MgZn2(AsO4)2 (P21/c), holes by HSE06 + SOC → Seebeck coefficient (1e+18 cm⁻³ doping, 600 K) 803 μV/K, Seebeck coefficient (1e+19 cm⁻³ doping, 600 K) 604 μV/K, Seebeck coefficient (1e+20 cm⁻³ doping, 600 K) 406 μV/K, Seebeck coefficient (1e+21 cm⁻³ doping, 600 K) 205 μV/K
half-Heusler SnPdHf (No. 216), CB electrons by HSE06 + SOC → Seebeck coefficient (1e+18 cm⁻³ doping, 600 K) -421 μV/K, Seebeck coefficient (1e+19 cm⁻³ doping, 600 K) -410 μV/K, Seebeck coefficient (1e+20 cm⁻³ doping, 600 K) -222 μV/K, Seebeck coefficient (1e+21 cm⁻³ doping, 600 K) -74 μV/K
Cd5TeS4 (No. 119), CB electrons by r²SCAN + SOC (remark: The undoped crystal's own electrons and holes change the coefficient by 10 μV/K or more up to 10¹⁸ per cm³ at 900 K, and the second set's often at heavier doping and lower temperature too. Those values hang on the gap, and on giving electrons and holes the same relaxation time. r2SCAN usually makes a gap too narrow. HSE06 gives these bands a gap of 1.21 eV) → Seebeck coefficient (1e+18 cm⁻³ doping, 600 K) -333 μV/K, Seebeck coefficient (1e+19 cm⁻³ doping, 600 K) -155 μV/K, Seebeck coefficient (1e+20 cm⁻³ doping, 600 K) -50 μV/K
BiNd2N (No. 129), CB electrons by r²SCAN + SOC (remark: The undoped crystal's own electrons and holes change the coefficient by 10 μV/K or more up to 10²⁰ per cm³ at 300 K, up to 10²⁰ at 600 K and up to 10²¹ at 900 K, and the second set's often at heavier doping and lower temperature too. Those values, of which some even have their sign reversed, hang on the overlap, and on giving electrons and holes the same relaxation time. r2SCAN can close a real gap. In the DFT code and without spin-orbit coupling, HSE06 gives these bands no gap) → Seebeck coefficient (1e+18 cm⁻³ doping, 600 K) 3 μV/K, Seebeck coefficient (1e+19 cm⁻³ doping, 600 K) 2 μV/K, Seebeck coefficient (1e+20 cm⁻³ doping, 600 K) -8 μV/K, Seebeck coefficient (1e+21 cm⁻³ doping, 600 K) -55 μV/K
Ca4SrSe5 (No. 12), positive charge carriers (holes) by r²SCAN + SOC → Seebeck coefficient (1e+18 cm⁻³ doping, 600 K) 583 μV/K, Seebeck coefficient (1e+19 cm⁻³ doping, 600 K) 386 μV/K, Seebeck coefficient (1e+20 cm⁻³ doping, 600 K) 198 μV/K, Seebeck coefficient (1e+21 cm⁻³ doping, 600 K) 66 μV/K
minium (Pb3O4), CB electrons by r²SCAN + SOC → Seebeck coefficient (1e+18 cm⁻³ doping, 600 K) -466 μV/K, Seebeck coefficient (1e+19 cm⁻³ doping, 600 K) -272 μV/K, Seebeck coefficient (1e+20 cm⁻³ doping, 600 K) -109 μV/K
zinc-blende GaAs (F-43m), electrons by r²SCAN + SOC → Seebeck coefficient (1e+18 cm⁻³ doping, 600 K) -232 μV/K, Seebeck coefficient (1e+19 cm⁻³ doping, 600 K) -122 μV/K, Seebeck coefficient (1e+20 cm⁻³ doping, 600 K) -130 μV/K
ZnNa2Ge2S6 (No. 9), CB electrons by HSE06 + SOC → Seebeck coefficient (1e+18 cm⁻³ doping, 600 K) -602 μV/K, Seebeck coefficient (1e+19 cm⁻³ doping, 600 K) -404 μV/K, Seebeck coefficient (1e+20 cm⁻³ doping, 600 K) -211 μV/K, Seebeck coefficient (1e+21 cm⁻³ doping, 600 K) -43 μV/K
Li2CN2 (No. 139), positive charge carriers (holes) by HSE06 + SOC → Seebeck coefficient (1e+18 cm⁻³ doping, 600 K) 706 μV/K, Seebeck coefficient (1e+19 cm⁻³ doping, 600 K) 508 μV/K, Seebeck coefficient (1e+20 cm⁻³ doping, 600 K) 312 μV/K, Seebeck coefficient (1e+21 cm⁻³ doping, 600 K) 135 μV/K
In2ZnSeS3 (No. 1), positive charge carriers (holes) by r²SCAN + SOC → Seebeck coefficient (1e+18 cm⁻³ doping, 600 K) 636 μV/K, Seebeck coefficient (1e+19 cm⁻³ doping, 600 K) 439 μV/K, Seebeck coefficient (1e+20 cm⁻³ doping, 600 K) 256 μV/K, Seebeck coefficient (1e+21 cm⁻³ doping, 600 K) 125 μV/K
Sn2PtFeTa2 (No. 122), CB electrons by HSE06 + SOC → Seebeck coefficient (1e+18 cm⁻³ doping, 600 K) -594 μV/K, Seebeck coefficient (1e+19 cm⁻³ doping, 600 K) -397 μV/K, Seebeck coefficient (1e+20 cm⁻³ doping, 600 K) -212 μV/K, Seebeck coefficient (1e+21 cm⁻³ doping, 600 K) -93 μV/K
TiCa4N4 (No. 2), positive charge carriers (holes) by HSE06 + SOC → Seebeck coefficient (1e+18 cm⁻³ doping, 600 K) 716 μV/K, Seebeck coefficient (1e+19 cm⁻³ doping, 600 K) 518 μV/K, Seebeck coefficient (1e+20 cm⁻³ doping, 600 K) 322 μV/K, Seebeck coefficient (1e+21 cm⁻³ doping, 600 K) 144 μV/K
Y3Rh9Sn3Si2 (P-62m), holes by r²SCAN + SOC (remark: The undoped crystal's own electrons and holes change the coefficient by 10 μV/K or more up to 10²¹ per cm³ at 300 K, up to 10²¹ at 600 K and up to 10²¹ at 900 K, and the second set's often at heavier doping and lower temperature too. Those values, of which some even have their sign reversed, hang on the overlap, and on giving electrons and holes the same relaxation time. HSE06 gives these bands no gap) → Seebeck coefficient (1e+18 cm⁻³ doping, 600 K) -11 μV/K, Seebeck coefficient (1e+19 cm⁻³ doping, 600 K) -11 μV/K, Seebeck coefficient (1e+20 cm⁻³ doping, 600 K) -9 μV/K, Seebeck coefficient (1e+21 cm⁻³ doping, 600 K) 10 μV/K
TbRbS2 (No. 166), CB electrons by HSE → Seebeck coefficient (1e+18 cm⁻³ doping, 600 K) -618 μV/K, Seebeck coefficient (1e+19 cm⁻³ doping, 600 K) -420 μV/K, Seebeck coefficient (1e+20 cm⁻³ doping, 600 K) -229 μV/K, Seebeck coefficient (1e+21 cm⁻³ doping, 600 K) -79 μV/K
hexagonal GaTe (P63/mmc), electrons by HSE06 + SOC → Seebeck coefficient (1e+18 cm⁻³ doping, 600 K) -518 μV/K, Seebeck coefficient (1e+19 cm⁻³ doping, 600 K) -323 μV/K, Seebeck coefficient (1e+20 cm⁻³ doping, 600 K) -144 μV/K
AgBaP (No. 194), CB electrons by HSE06 + SOC → Seebeck coefficient (1e+18 cm⁻³ doping, 600 K) -617 μV/K, Seebeck coefficient (1e+19 cm⁻³ doping, 600 K) -425 μV/K, Seebeck coefficient (1e+20 cm⁻³ doping, 600 K) -241 μV/K, Seebeck coefficient (1e+21 cm⁻³ doping, 600 K) -110 μV/K
SrGa2Sb2O7 (R32), holes by r²SCAN + SOC → Seebeck coefficient (1e+18 cm⁻³ doping, 600 K) 786 μV/K, Seebeck coefficient (1e+19 cm⁻³ doping, 600 K) 588 μV/K, Seebeck coefficient (1e+20 cm⁻³ doping, 600 K) 391 μV/K, Seebeck coefficient (1e+21 cm⁻³ doping, 600 K) 203 μV/K
K2MgN4H8 (No. 14), CB electrons by r²SCAN + SOC → Seebeck coefficient (1e+18 cm⁻³ doping, 600 K) -486 μV/K, Seebeck coefficient (1e+19 cm⁻³ doping, 600 K) -291 μV/K, Seebeck coefficient (1e+20 cm⁻³ doping, 600 K) -120 μV/K
ZrK2O3 (No. 62), CB electrons by r²SCAN + SOC → Seebeck coefficient (1e+18 cm⁻³ doping, 600 K) -505 μV/K, Seebeck coefficient (1e+19 cm⁻³ doping, 600 K) -309 μV/K, Seebeck coefficient (1e+20 cm⁻³ doping, 600 K) -133 μV/K, Seebeck coefficient (1e+21 cm⁻³ doping, 600 K) -43 μV/K
YPSe4 (No. 2), positive charge carriers (holes) by HSE06 + SOC → Seebeck coefficient (1e+18 cm⁻³ doping, 600 K) 698 μV/K, Seebeck coefficient (1e+19 cm⁻³ doping, 600 K) 500 μV/K, Seebeck coefficient (1e+20 cm⁻³ doping, 600 K) 303 μV/K, Seebeck coefficient (1e+21 cm⁻³ doping, 600 K) 111 μV/K
Ag2HfB2O6 (No. 12), positive charge carriers (holes) by r²SCAN + SOC → Seebeck coefficient (1e+18 cm⁻³ doping, 600 K) 770 μV/K, Seebeck coefficient (1e+19 cm⁻³ doping, 600 K) 571 μV/K, Seebeck coefficient (1e+20 cm⁻³ doping, 600 K) 374 μV/K, Seebeck coefficient (1e+21 cm⁻³ doping, 600 K) 190 μV/K
Ga3InN4 (No. 215), CB electrons by HSE06 + SOC → Seebeck coefficient (1e+18 cm⁻³ doping, 600 K) -352 μV/K, Seebeck coefficient (1e+19 cm⁻³ doping, 600 K) -169 μV/K, Seebeck coefficient (1e+20 cm⁻³ doping, 600 K) -52 μV/K
K3TaO8 (No. 121), CB electrons by r²SCAN + SOC → Seebeck coefficient (1e+18 cm⁻³ doping, 600 K) -726 μV/K, Seebeck coefficient (1e+19 cm⁻³ doping, 600 K) -528 μV/K, Seebeck coefficient (1e+20 cm⁻³ doping, 600 K) -332 μV/K, Seebeck coefficient (1e+21 cm⁻³ doping, 600 K) -153 μV/K
Zn2Ba2O2TeSe (No. 156), CB electrons by r²SCAN + SOC → Seebeck coefficient (1e+18 cm⁻³ doping, 600 K) -446 μV/K, Seebeck coefficient (1e+19 cm⁻³ doping, 600 K) -252 μV/K, Seebeck coefficient (1e+20 cm⁻³ doping, 600 K) -82 μV/K
PbTe (P63/mmc), holes by HSE06 + SOC → Seebeck coefficient (1e+18 cm⁻³ doping, 600 K) 5 μV/K, Seebeck coefficient (1e+19 cm⁻³ doping, 600 K) 15 μV/K, Seebeck coefficient (1e+20 cm⁻³ doping, 600 K) 93 μV/K, Seebeck coefficient (1e+21 cm⁻³ doping, 600 K) 112 μV/K
Mg2CdZn2Se5 (Imm2), holes by r²SCAN + SOC → Seebeck coefficient (1e+18 cm⁻³ doping, 600 K) 582 μV/K, Seebeck coefficient (1e+19 cm⁻³ doping, 600 K) 384 μV/K, Seebeck coefficient (1e+20 cm⁻³ doping, 600 K) 193 μV/K, Seebeck coefficient (1e+21 cm⁻³ doping, 600 K) 74 μV/K
CaTiSiO5 (C2/c), electrons by HSE06 + SOC → Seebeck coefficient (1e+18 cm⁻³ doping, 600 K) -765 μV/K, Seebeck coefficient (1e+19 cm⁻³ doping, 600 K) -567 μV/K, Seebeck coefficient (1e+20 cm⁻³ doping, 600 K) -371 μV/K, Seebeck coefficient (1e+21 cm⁻³ doping, 600 K) -191 μV/K
Y2BaF8 (No. 12), CB electrons by r²SCAN + SOC → Seebeck coefficient (1e+18 cm⁻³ doping, 600 K) -666 μV/K, Seebeck coefficient (1e+19 cm⁻³ doping, 600 K) -468 μV/K, Seebeck coefficient (1e+20 cm⁻³ doping, 600 K) -280 μV/K, Seebeck coefficient (1e+21 cm⁻³ doping, 600 K) -132 μV/K
LiAsF6 (No. 148), positive charge carriers (holes) by r²SCAN + SOC (remark: The holes are so heavy that they may hop rather than move in bands, which the calculation assumes) → Seebeck coefficient (1e+18 cm⁻³ doping, 600 K) 947 μV/K, Seebeck coefficient (1e+19 cm⁻³ doping, 600 K) 748 μV/K, Seebeck coefficient (1e+20 cm⁻³ doping, 600 K) 550 μV/K, Seebeck coefficient (1e+21 cm⁻³ doping, 600 K) 351 μV/K
Ca5Ge3O11 (No. 2), CB electrons by r²SCAN + SOC → Seebeck coefficient (1e+18 cm⁻³ doping, 600 K) -488 μV/K, Seebeck coefficient (1e+19 cm⁻³ doping, 600 K) -293 μV/K, Seebeck coefficient (1e+20 cm⁻³ doping, 600 K) -120 μV/K
ScAgCa2Te4 (No. 10), CB electrons by HSE06 + SOC → Seebeck coefficient (1e+18 cm⁻³ doping, 600 K) -562 μV/K, Seebeck coefficient (1e+19 cm⁻³ doping, 600 K) -366 μV/K, Seebeck coefficient (1e+20 cm⁻³ doping, 600 K) -174 μV/K, Seebeck coefficient (1e+21 cm⁻³ doping, 600 K) -50 μV/K
tetragonal MoSi2, CB electrons by r²SCAN + SOC (remark: The undoped crystal's own electrons and holes change the coefficient by 10 μV/K or more up to 10²¹ per cm³ at 300 K, up to 10²¹ at 600 K and up to 10²¹ at 900 K, and the second set's often at heavier doping and lower temperature too. Those values hang on the overlap, and on giving electrons and holes the same relaxation time. HSE06 gives these bands no gap) → Seebeck coefficient (1e+18 cm⁻³ doping, 600 K) 0 μV/K, Seebeck coefficient (1e+19 cm⁻³ doping, 600 K) 0 μV/K, Seebeck coefficient (1e+20 cm⁻³ doping, 600 K) 0 μV/K, Seebeck coefficient (1e+21 cm⁻³ doping, 600 K) -2 μV/K